Within r2SCAN+rVV10, K2 S4 Se1 [C2/m] is found to have a ρ of 2.71 g/cm³, an energy above the convex hull of competing phases of 10 meV atom⁻¹ and an energy of cohesion of 3.11 eV/atom.

hafnium silicate [I4₁/amd] was studied in r2SCAN+rVV10, where its lowest optical phonon frequency ω_opt(Γ) equals 137 cm⁻¹ and its highest zone-centre vibrational frequency including the LO shift equals 1116 cm⁻¹.

Within G0W0 from r2SCAN, PtSiS [Pbca] is found to have a lowest direct r2SCAN+G0W0 bandgap of 2.06 eV and a lowest direct bandgap relative to the fundamental bandgap (one-shot GW from r2SCAN) of 0.26 eV.

Co1 Si2 Tc3 [P4/mmm] was studied in DFT (PBE), where its net magnetization equals 0.0 Bohr magnetons per atom.